{"compound": "ordered Cs0.5Rb0.5NaCdO2", "space_group": "C2, #5", "system": "biaxially strained by +2.4% in the (001) plane", "method": "r²SCANh", "calculated energy gap [eV]": 2.46}
{"compound": "Pb2GeS4", "space_group": "P21/m", "method": "B3LYP", "calculated energy gap [eV]": 2.72, "measured": "Pb2GeS4 (α, monoclinic, P21/c): band gap 2.29 eV"}